Computed values

Calculations on Sr2SiO4 in #62 with r2SCAN, quasi-harmonic to first order yield a r²SCAN linear thermal expansion coefficient αc at 300 K of 13.3 10⁻⁶/K. With r2SCAN, quasi-harmonic to first order, we obtain for BaMg2Si2O7 in C2/c a r²SCAN linear thermal expansion coefficient αc at 300 K of 6.6 10⁻⁶/K. When ScBO3 (R-3c) is measured, the linear thermal expansion coefficient is 9.72 10⁻⁶/K (calcite type, along c, 298 K). With r2SCAN, quasi-harmonic to first order, we obtain for calcite-type ScBO3 in #167 a r²SCAN linear thermal expansion coefficient αc at 300 K of 12.2 10⁻⁶/K.